r²SCAN run on NiAl2O4 [I41/amd] finished: spin polarisation in the vicinity of the Fermi level = -100 %, highest spin moment of any atom = 1.644 Bohr magnetons
GGA-PBEsol run on ZrVCuAgGa4 [Pmm2] finished: DOS near EF (about ±0.4 eV) = 0.622 states/eV per atom, mixing energy relative to ZrVCu2Ga4 and ZrVAg2Ga4 in the P4mm structure = 16.95 meV/atom
r2SCAN+D3(BJ) run on Ag2CuSnSe4 [I-42m], (100) surface, 11.4 Å film finished: vacuum work function = 5.10 eV
GGA-PBEsol run on FrAt [#221] finished: Voigt–Reuss–Hill shear modulus = 7.25 GPa, Hill Young's modulus EH = 18.10 GPa, elastic stiffness constant C11 = 21.79 GPa, elastic stiffness constant C12 = 7.11 GPa, elastic stiffness constant C44 = 7.18 GPa